Simulation summary

At the B2GP-PLYP-D3(BJ)//ωB97X-D3(BJ) level, gaseous TaCl4(dmp) (name: tetrachloro(3-dimethylaminopropyl)tantalum) (remark: not checked against measurements; the ion is at best metastable) shows an AIE of 8.14 eV. According to B2GP-PLYP-D3(BJ)//ωB97X-D3(BJ), gaseous AgI (name: silver monoiodide) (remark: not checked against measurements; includes a large, rough spin-orbit shift) has an AIE of 8.57 eV. At the r²SCAN-D4//ωB97X-D3(BJ) level, gaseous RuS (name: ruthenium monosulfide) (remark: not checked against measurements; a ground state's spin is unsure) shows an AIE of 8.37 eV. According to ωB97M-V//ωB97X-D3(BJ), gaseous Os(OH)4 (name: tetrahydroxoosmium) (remark: not checked against measurements; a ground state's spin is unsure) has an AIE of 8.26 eV, an EA (vertical) of 1.97 eV and an adiabatic electron affinity of 2.50 eV. At the ωB97M-V//ωB97X-D3(BJ) level, gaseous CrO (name: chromium monoxide) shows an AIE of 8.01 eV. According to r²SCAN-D4//ωB97X-D3(BJ), gaseous RhOCl (name: chlorooxorhodium) (remark: not checked against measurements; a ground state's spin is unsure) has an AIE of 9.77 eV. At the ωB97M-V//ωB97X-D3(BJ) level, gaseous SiMe2(Me-amd) (name: (N,N'-dimethylacetamidinato)dimethylsilicon) (remark: not checked against measurements) shows an AIE of 3.98 eV. At the ωB97M-V//ωB97X-D3(BJ) level, gaseous P2 (name: diphosphorus) (remark: not checked against measurements) shows an AIE of 10.23 eV, an EA (vertical) of 0.39 eV, an adiabatic electron affinity of 0.53 eV and an E(neutral) − E(anion) at the anion's equilibrium geometry of 0.64 eV. At the r²SCAN-D4//ωB97X-D3(BJ) level, gaseous AlMeBr2 (name: dibromo(methyl)aluminium) shows an AIE of 9.83 eV. At the ωB97M-V//ωB97X-D3(BJ) level, gaseous Mo(C4H6)(CO)2 (name: (butadiene)dicarbonylmolybdenum) (remark: not checked against measurements; a ground state's spin is unsure) shows an AIE of 6.92 eV. According to r²SCAN-D4//ωB97X-D3(BJ), gaseous HNCO (name: isocyanic acid) has an AIE of 11.42 eV. According to r²SCAN-D4//ωB97X-D3(BJ), gaseous HfO (name: hafnium monoxide) has an AIE of 7.59 eV.